DFT results

* AsB3N2 [R32], (0001) in-plane biaxial strain of -1.5%: rVV10 cell volume per atom 13 Å^3/atom
* C6H2Br2N2O [P212121], P = 1 GPa: HSE12s conduction-band effective mass 2.99 m0
* Al3Cu3Ru [R3m], uniaxial strain ∥ [11-20]: +1%: HISS cell volume per atom 14 Å^3/atom
* LiAlSiGeO6 [P2], +1% biaxial strain in the (010) plane: GGA-PBEsol theoretical minimum direct band gap 4.448 eV